Computed values

Q: What does HSE06 on r2SCAN geometries give for an O atom (neighbours Ga at 1.81 Å (which has 3 O), In at 2.15 Å (6 O), In at 2.23 Å (5 O); 2.15 Å from the defect) at an O vacancy (charge +1; the missing O was bonded to 2 In, 1 Ga and 1 Zn; nearest metals Ga at 1.5 Å, Zn at 2.0 Å, In at 2.1 Å, In at 2.6 Å and Zn at 3.3 Å) in amorphous InGaZnO<sub>4</sub> quenched at 3 K/ps (remark: not checked against measurements; a learned potential made the glass; this form is never the stable one in HSE06)?
A: The ¹⁷O Fermi contact term is -56.0 MHz, the ¹⁷O hyperfine principal value (smallest in magnitude) is -34.0 MHz, the intermediate-magnitude ¹⁷O A-tensor principal component is -34.0 MHz and the largest-magnitude principal value of the ¹⁷O hyperfine tensor is -101 MHz.